Within r²SCAN+rVV10, SrPd2Bi2 [No. 11] is found to have a mass per unit volume of 9.50 g/cc, a decomposition energy (negative if stable) of -15 meV atom⁻¹, a cohesion energy of 3.82 eV atom⁻¹ and a D(EF) of 0.41 per eV per atom.
Within optB86b-vdW, DyH2I [No. 166] is found to have a mass per unit volume of 6.93 g/cc and a decomposition energy (negative if stable) of -1 meV atom⁻¹.
CsSbTe2 [No. 166] was studied in r²SCAN+rVV10, where its mass per unit volume equals 5.45 g/cc, its decomposition energy (negative if stable) equals 22 meV atom⁻¹ and its cohesion energy equals 2.77 eV atom⁻¹.
Within r²SCAN+rVV10, KCuTe [No. 129] is found to have a mass per unit volume of 4.82 g/cc, a decomposition energy (negative if stable) of 71 meV atom⁻¹ and a cohesion energy of 3.14 eV atom⁻¹.